Computed values

SevenNet-l3i5 (machine-learned potential) gives a substitutional Pb impurity at the In site in CuPt-type AlInP2 (1 out of 7) a substitution energy of 0.94 eV. revPBE+D3(BJ) gives a substitutional S impurity at the N site (next to 2 Ge and 2 Si) in Ge3Si3N8 [R-3m] (1 out of 16) (remark: doubtful: it includes the strain energy of another functional's geometry) a substitution energy of 2.88 eV. DFT (LDA) predicts that In substituting for Cd in CdHgSeTe [R3m] (1 in 7) (remark: doubtful: it includes the strain energy of another functional's geometry) has a substitution energy of 0.30 eV. DFT-PBE gives a substitutional Te impurity at the S site in V5S4 [I4/m] (1 out of 12) (remark: doubtful: it includes the strain energy of another functional's geometry) a substitution energy of 2.41 eV. MACE-MPA-0 (machine-learned potential) gives a substitutional Cl impurity at the Se site in Sn2S3Se [P2/m] (1 out of 4) (remark: doubtful: it includes the strain energy of another functional's geometry) a substitution energy of -0.88 eV. revPBE predicts that a substitutional Pt impurity at the Ag site in Al5AgTa2 [P4/mmm] (1 out of 4) (remark: doubtful: it includes the strain energy of another functional's geometry) has a substitution energy of -2.13 eV. DFT (LDA) gives a substitutional Br impurity at the Cl site in vacancy-ordered double perovskite cesium hexachlorotitanate (1 out of 24) a substitution energy of 0.37 eV. DFT-PBEsol predicts that Zr substituting for Ta in Ta2O5 [Pbam] (1 in 8) has a substitution energy of 0.90 eV. DFT-PBEsol gives P substituting for Te in PbCdSeTe [R3m] (under +3% of biaxial strain in the (0001) plane (on the ordered crystal's own axes), 1 in 7) a substitution energy of 1.28 eV. rev-vdW-DF2 gives a substitutional As impurity at the S site (site 2 of 4) in MoTiS4 [R3m] (1 out of 16) a substitution energy of 2.23 eV. PET-OMat-S+D3(BJ) (machine-learned potential) gives a substitutional Be impurity at the Ga site in zincblende gallium(III) arsenide [F-43m] (1 out of 27) a substitution energy of 0.32 eV. PET-MAD-S 1.6 (machine-learned potential) gives La substituting for Ba in rhombohedral BaTiO3 [R3m] (under -1.6% of biaxial strain in the (0001) plane, 1 in 7) a substitution energy of -1.20 eV. PBEsol+D3 predicts that S substituting for As (site 3 of 4) in Ga5AlAs6 [R3] (1 in 12) (remark: doubtful: it includes the strain energy of another functional's geometry) has a substitution energy of 0.04 eV. RPBE predicts that a substitutional O impurity at the N site in Ta2CN [Pmma] (1 out of 8) (remark: doubtful: it includes the strain energy of another functional's geometry) has a substitution energy of -1.25 eV. DFT-PBE gives Pb substituting for Sn in Ti2CSn MAX phase [P63/mmc] (1 in 8) a substitution energy of 0.67 eV. DFT-r2SCAN gives a substitutional Bi impurity at the Ti site in 1T-titanium(IV) sulfide [P-3m1] (1-in-9 doping, with +1% equibiaxial strain parallel to (0001)) (remark: doubtful: it includes the strain energy of another functional's geometry) a substitution energy of 5.26 eV. SevenNet-l3i5 (machine-learned potential) gives Cu substituting for Zn in Mg3ZnO4 [C2/m] (1 in 4) a substitution energy of 2.03 eV. PET-OMat-S (machine-learned potential) gives a substitutional Ga impurity at the Al site (next to 8 Al, 1 Nb and 3 Ti) in Al6NbTi [C2/m] (1 out of 18) a substitution energy of 0.11 eV. DFT-PBE predicts that Sn substituting for In (site 2 of 2) in In2Ga2AlSb5 [Cm] (1 in 6) has a substitution energy of 0.64 eV. MACE-MPA-0 (machine-learned potential) predicts that a substitutional Cd impurity at the Tl site (next to 1 As and 3 P) in AlTlPAs [R3m] (1 out of 8) has a substitution energy of -0.37 eV. DFT-PBEsol predicts that a substitutional As impurity at the O site (next to 3 Si) in SnSi3O8 [Cmmm] (1 out of 32) has a substitution energy of 8.76 eV. PET-OMat-S (machine-learned potential) gives a substitutional As impurity at the Ge site in Ni2Sr2SiGe [Pmm2] (1 out of 4) a substitution energy of -0.90 eV. DFT-PBE predicts that a substitutional In impurity at the Pd site (next to 5 Pd and 5 Ti) in Pd5Ti3 [P4/mmm] (1 out of 20) has a substitution energy of 0.41 eV. PET-OMAD-S (machine-learned potential) gives a substitutional B impurity at the Si site (next to 1 Ge and 3 Si) in GeSi3 [P2/m] (1 out of 24) a substitution energy of 0.37 eV. DFT-PBE gives a substitutional Pb impurity at the Al site in AlGa3P3As [Amm2] (1 out of 4) (remark: doubtful) a substitution energy of 2.51 eV. DFT-PBE predicts that a substitutional Zr impurity at the Hf site (site 2 of 3) in TaHfCN [P1] (1 out of 6) (remark: doubtful: it includes the strain energy of another functional's geometry) has a substitution energy of 0.00 eV. DFT-PBEsol predicts that Sb substituting for Zn in MgCd2ZnS4 [P3m1] (1 in 4) has a substitution energy of 2.69 eV. DFT-PBE predicts that a substitutional Cd impurity at the Al site in AlNb4TiC2 [P-6m2] (1 out of 4) (remark: doubtful: it includes the strain energy of another functional's geometry) has a substitution energy of 1.21 eV. DFT-PBEsol predicts that a substitutional Ga impurity at the Si site in Hg6Si2O7 [C2/m] (1 out of 4) has a substitution energy of 4.74 eV. WC predicts that Nb substituting for Zr in ZrO2 [P42/nmc] (1 in 8) (remark: doubtful: it includes the strain energy of another functional's geometry) has a substitution energy of 3.39 eV. PET-OMat-S (machine-learned potential) predicts that a substitutional Bi impurity at the Se site in lead(II) selenide [Cmcm] (1 out of 12) (remark: doubtful: it includes the strain energy of another functional's geometry) has a substitution energy of 1.92 eV. DFT-r2SCAN predicts that a substitutional Sb impurity at the Sn site in SnGeSiN4 [P2_1/m] (1 out of 4) has a substitution energy of 2.32 eV.